Calculated properties

compound, symmetry, system, functional, remark, result
beta-silicon carbide, -, "B_C–P_Si pair, lowest-energy configuration for each charge state", r2SCAN, not checked against measurements, lowest principal value of the elastic dipole (positive if it expands the crystal) (charge 0) 3.5 eV; middle principal value of the elastic dipole (positive if it expands the crystal) (charge 0) 3.5 eV; highest principal value of the elastic dipole (positive if it expands the crystal) (charge 0) 3.8 eV
beta-silicon nitride, -, "Si_N–V_N pair, lowest-energy configuration for each charge state", r2SCAN, not checked against measurements, "lowest principal value of the elastic dipole (positive if it expands the crystal) (charge -2, Fermi level at the valence band top) -2.0 eV; middle principal value of the elastic dipole (positive if it expands the crystal) (charge -2, Fermi level at the valence band top) 20.0 eV; highest principal value of the elastic dipole (positive if it expands the crystal) (charge -2, Fermi level at the valence band top) 35.3 eV"
monoclinic HfO2, P21/c, "vacancy of O, in its lowest form at each charge", r2SCAN, the supercell may bias an open shell's anisotropy; not checked against measurements, "lowest principal value of the elastic dipole (positive if it expands the crystal) (charge +1, Fermi level at the valence band top) -4.1 eV; middle principal value of the elastic dipole (positive if it expands the crystal) (charge +1, Fermi level at the valence band top) -1.6 eV; highest principal value of the elastic dipole (positive if it expands the crystal) (charge +1, Fermi level at the valence band top) 0.1 eV"
zinc oxide, -, "Mn_Zn, lowest-energy configuration for each charge state", DD-r2SCAN, not checked against measurements, lowest principal value of the elastic dipole (positive if it expands the crystal) (charge 0) 2.9 eV; middle principal value of the elastic dipole (positive if it expands the crystal) (charge 0) 3.1 eV; highest principal value of the elastic dipole (positive if it expands the crystal) (charge 0) 3.1 eV
monoclinic gallium oxide, -, "Li_Ga–V_O pair, lowest-energy configuration for each charge state", r2SCAN, the supercell may bias an open shell's anisotropy; not checked against measurements, "lowest principal value of the elastic dipole (positive if it expands the crystal) (charge +1, Fermi level at the valence band top) 0.8 eV; middle principal value of the elastic dipole (positive if it expands the crystal) (charge +1, Fermi level at the valence band top) 2.4 eV; highest principal value of the elastic dipole (positive if it expands the crystal) (charge +1, Fermi level at the valence band top) 6.1 eV"
wurtzite GaN, P63mc, "N on Ga's site, in its lowest form at each charge", HSE06, not checked against measurements, "lowest principal value of the elastic dipole (positive if it expands the crystal) (charge +2, Fermi level at the valence band top) -8.1 eV; middle principal value of the elastic dipole (positive if it expands the crystal) (charge +2, Fermi level at the valence band top) -3.4 eV; highest principal value of the elastic dipole (positive if it expands the crystal) (charge +2, Fermi level at the valence band top) 13.4 eV"
aluminum nitride, -, "Zn_Al, lowest-energy configuration for each charge state", r2SCAN, not checked against measurements, lowest principal value of the elastic dipole (positive if it expands the crystal) (charge 0) 0.9 eV; middle principal value of the elastic dipole (positive if it expands the crystal) (charge 0) 6.5 eV; highest principal value of the elastic dipole (positive if it expands the crystal) (charge 0) 6.5 eV
IGZO, P2/m, "Au_Ga, cations ordered, energetically most favourable configuration at each charge", HSE06, the supercell may bias an open shell's anisotropy; not checked against measurements, "lowest principal value of the elastic dipole (positive if it expands the crystal) (charge -1, Fermi level at the valence band top) 7.3 eV; middle principal value of the elastic dipole (positive if it expands the crystal) (charge -1, Fermi level at the valence band top) 12.4 eV; highest principal value of the elastic dipole (positive if it expands the crystal) (charge -1, Fermi level at the valence band top) 17.8 eV"
carbon, Fd-3m, "Co_C, lowest-energy configuration for each charge state", HSE06, -, "lowest principal value of the elastic dipole (positive if it expands the crystal) (charge -1, Fermi level at the valence band top) 16.1 eV; middle principal value of the elastic dipole (positive if it expands the crystal) (charge -1, Fermi level at the valence band top) 29.9 eV; highest principal value of the elastic dipole (positive if it expands the crystal) (charge -1, Fermi level at the valence band top) 29.9 eV"
diamond-cubic Ge, Fd-3m, "interstitial B, in the lowest form on its migration path", HSE06, a rival form or path lies close; the same calculation in r2SCAN missed its lab check, "lowest principal value of the elastic dipole (positive if it expands the crystal) (charge +1, Fermi level at the valence band top) 1.7 eV; middle principal value of the elastic dipole (positive if it expands the crystal) (charge +1, Fermi level at the valence band top) 7.9 eV; highest principal value of the elastic dipole (positive if it expands the crystal) (charge +1, Fermi level at the valence band top) 15.1 eV"
α-alumina, R-3c, "W_i, lowest-energy configuration for each charge state", HSE06, the supercell may bias an open shell's anisotropy; not checked against measurements, "lowest principal value of the elastic dipole (positive if it expands the crystal) (charge +1, Fermi level at the valence band top) 27.3 eV; middle principal value of the elastic dipole (positive if it expands the crystal) (charge +1, Fermi level at the valence band top) 29.9 eV; highest principal value of the elastic dipole (positive if it expands the crystal) (charge +1, Fermi level at the valence band top) 38.1 eV"
indium phosphide, -, "Ti_In, lowest-energy configuration for each charge state", r2SCAN, -, lowest principal value of the elastic dipole (positive if it expands the crystal) (charge 0) -2.9 eV; middle principal value of the elastic dipole (positive if it expands the crystal) (charge 0) -2.9 eV; highest principal value of the elastic dipole (positive if it expands the crystal) (charge 0) -1.8 eV